* amorphous 3:2:1 indium-gallium-zinc oxide, O atom (bonded to 2 Ga and 1 Zn; 2.82 Å from the defect) at an O vacancy holding one H (charge +1; as H on metal; the missing O was bonded to 2 In, 1 Ga and 1 Zn; nearest metals Ga at 1.8 Å, Zn at 2.1 Å, In at 2.2 Å, In at 2.5 Å and In at 3.4 Å): LAK on r2SCAN geometries (remark: such values missed their lab check; a learned potential made the glass) C_Q(¹⁷O) 5.57 MHz
* clean (010) surface of β-Ga2O3, C atom (in C3H9Si; bonded to 3 H and Si; one of 3 alike) of reacted SiMe3Cl (split into C3H9Si (on O) and Cl (on Ga)), coverage 0.73 per nm²: r2SCAN on r2SCAN+rVV10 geometries (remark: the surface is metastable, as it has a lower form; other products may be lower) ground-state Bader charge of C -0.74 e, Bader charge on C in the core-hole state, including the charge of the hole -1.42 e, ΔN_Bader of the adsorbate (core-hole state minus ground state, overestimates charge transfer) 0.13, CLS_max − CLS_min for C 1s over like atoms (initial state) 0.27 eV
* product complex of the gas-phase I/acac exchange between Co(acac)2 and SiH2I2, giving Co(acac)I + SiH2IOC(CH3)(CHC(CH3)(O)), quartet; acac: acetylacetonate: ωB97X-D3(BJ) r_Si–O (bond formed during the reaction) 1.71 angstrom, MBO of the Si–O bond that forms in the reaction 1.61
* reactant complex of the gas-phase abstraction by OH from Nb(N(CH3)2)5, giving Nb(CH3NCH2)(N(CH3)2)4 and H2O, doublet: PBE0-D3(BJ)//ωB97X-D3(BJ) (remark: not checked against measurements) enthalpy minus the summed enthalpies of the isolated reactants, all at 298 K -195.3 kJ/mol
* silicon (Si), complex formed by a substitutional zinc atom and the lithium interstitial, charge 0, spin 1/2, about C1 symmetry, nucleus: Si with 3 Si at 2.33 to 2.37 Å, 1 Zn at 2.45 Å and 1 Li at 2.65 Å, 3.85 Å from the atom with the most spin: r2SCAN on HSE06 geometries (remark: probably depends on the cell's size) spin-up minus spin-down electron count in the atom's Voronoi cell 0.083 electrons
* fluorinated m-HfO2(-111) at a coverage of 18.3 F atoms nm⁻², F atom (bonded to Hf of the surface) of reacted SF4 (split into F3S (with no bond to the surface) and F (on Hf)), coverage 0.76 per nm²: r2SCAN on r2SCAN+rVV10 geometries (remark: the surface is metastable, as it has a lower form; other products may be lower) ground-state Bader charge of F -0.69 e, Bader charge on F in the core-hole state, including the charge of the hole 0.01 e, ΔN_Bader of the adsorbate (core-hole state minus ground state, overestimates charge transfer) 0.21
* elementary step cyclo[CCH2CH2CHCHCH2CH2CH]* + O* -> cyclo[CCCH2CH2CHCHCH2CH2]* + OH* on the Ir(100) surface: harmonic transition-state theory on optB88-vdW//rev-vdW-DF2 (remark: the same calculation in rev-vdW-DF2 missed its lab check on barriers) lg(k_f/s⁻¹) at 200 °C, site-normalised, unit coverages 10.7, lg(k_f/s⁻¹) at 300 °C, site-normalised, unit coverages 11.1, lg(k_f/s⁻¹) at 400 °C, site-normalised, unit coverages 11.4, log10 of the reverse rate constant in s⁻¹ at 300 °C, per site at unit coverages 4.9
* amorphous InGaZnO4 generated with a cooling rate of 270 K/ps, O atom (bonded to 2 In and 1 Zn; 3.66 Å from the defect) at an O vacancy with one H 3.6 Å away (charge -1; as H on metal; the missing O was bonded to 2 In and 1 Ga; the metals nearest to the vacant site are Zn at 1.5 Å, In at 1.9 Å, Zn at 2.1 Å, Zn at 2.6 Å and Ga at 3.0 Å): r2SCAN meta-GGA (remark: not checked against measurements; a learned potential made the glass; metals trap two of the electrons, and in HSE06 such forms are almost never as stable as charge +1; includes a lasting rearrangement of the glass; without the cell's charged background, about 0.2 eV higher per unit of positive charge; with the core hole its sign may differ) initial-state O 1s core-level binding energy shift relative to the O average in the defect-free film -0.04 eV, ΔE_B(O 1s, initial state) with respect to the same site in the defect-free cell -0.02 eV
* ZrSiO4 in I41/amd, La on Zr's site next to a vacancy of O, charge 0, spin 1/2, about Cs symmetry, nucleus: O with 1 Si at 1.61 Å and 2 Zr at 2.22 to 2.26 Å, 1.61 Å from the atom with the most spin: PBEsol on HSE06 geometries (remark: this charge is never the stable one) isotropic part of the ¹⁷O hyperfine tensor -48.7 MHz, axial component of the ¹⁷O hyperfine tensor, (A∥ − A_iso)/2 -13.6 MHz, ¹⁷O quadrupole coupling constant 3.21 MHz, spin-up minus spin-down electron count in the atom's Voronoi cell 0.088 electrons
* V_Si near the Al2O3/Si(001) interface, 8.6 Å into the Si from interface 2, the lower (001) face of Si against Al2O3, at a site bonded to 4 Si: r2SCAN meta-GGA (remark: one site in one model; a broken-symmetry spin state; the same calculation in HSE06 missed its lab check) thermodynamic transition level ε(+1/0) relative to the Si valence band maximum 0.04 eV, thermodynamic transition level ε(0/-1) relative to the Si valence band maximum 0.48 eV
* clean (111) surface of palladium, surface Pd atom (bonded to 9 Pd, and to C of the adsorbate; 0.2 Å above the adsorbate-free surface's top heavy atom) beside intact adsorbed pyridine, coverage 0.95 per nm²: RPBE ΔSCF on r2SCAN+rVV10 geometries (remark: its lab check passed, but had no case like this) BE(Pd 3d5/2) relative to the Fermi edge with single-line experimental calibration 335.36 eV, Pd 3d5/2 binding energy shift relative to the substrate peak 0.28 eV
* TiO2 in the rutile structure with La on 2 of the Ti sites and 1 O site left vacant in 16 formula units, lowest arrangement found, stress-free, space group P1, the ideal rutile cell's axes a ≤ b: r2SCAN+rVV10 (remark: not checked against measurements; the rutile cell is partly reconstructed; the rutile cell can't hold a distortion that may lower it; another form of the cell is lower in this method; undoped rutile TiO2 comes out much too soft; includes local shifts around the defects) average Ti polar off-centering along a 0.016 angstrom, avg. Ti polar shift ∥ b 0.031 angstrom, average polar displacement of Ti along c 0.045 angstrom
* clean GaN(10-10), surface N atom (bonded to 3 Ga, and to Mg of the adsorbate; 0.1 Å above the adsorbate-free surface's top heavy atom) beside intact adsorbed MgCp2, coverage 1.01 per nm²: r2SCAN on r2SCAN+rVV10 geometries (remark: partly dissociated, with a bond stretched by over 18%) ground-state Bader charge of N -1.68 e, Bader charge on N in the core-hole state, including the charge of the hole -1.38 e
* a free-standing (101) film of 6 cation layers cut from anatase (I41/amd) TiO2, 2×1 cell, bare, doped with 1 N for O and 1 F for O per 39 Å² cell, dopants in the middle layers: r2SCAN on r2SCAN+rVV10 geometries (remark: not checked against measurements) E_sol(N), HF and NH3 consumed, H2O released 1.503 eV per N, absolute change in vacuum-level offset upon doping 0.00 eV
* gaseous AlHPh, name: hydrido(phenyl)aluminium: G0W0@ωB97X-D3(BJ)//ωB97X-D3(BJ) (remark: not checked against measurements) binding energy of occupied level 1 counted down from the HOMO, degenerate levels counted once 7.7 eV, binding energy of occupied level 2 counted down from the HOMO, degenerate levels counted once 9.3 eV, binding energy of occupied level 3 counted down from the HOMO, degenerate levels counted once 10.2 eV, binding energy of occupied level 4 counted down from the HOMO, degenerate levels counted once 10.6 eV, binding energy of occupied level 5 counted down from the HOMO, degenerate levels counted once 12.2 eV, binding energy of occupied level 6 counted down from the HOMO, degenerate levels counted once 12.5 eV
* near-interface Ga dangling bond (3 × N back bonds) with SH added, SiO2 on polar Al0.25Ga0.75N faces, 0.6 Å into the Al0.25Ga0.75N from interface 1, the metal face, (0001), of Al0.25Ga0.75N against SiO2: r2SCAN meta-GGA (remark: one site in one model; a lower structure may be missing; the passivant also bonds to other atoms; the passivant doesn't stay bonded at the defect; the defect moves or rebonds away from this site; its depth differs with its charge; the same calculation in HSE06 missed its lab check) trap energy E_T − E_V for the +2/+1 transition, with respect to the Al0.25Ga0.75N valence band 0.41 eV